First-principles data

Task: estimate the PBEsol result for LaMoO₄ (I4₁/amd, tetragonal).
Answer: mass per unit volume 5.200 g cm⁻³, mean nearest-neighbor separation 1.927 Å, cell parameter a 7.500 Å, lattice parameter c 6.787 Å and average La-site bond length (8 nearest neighbors) 2.500 Å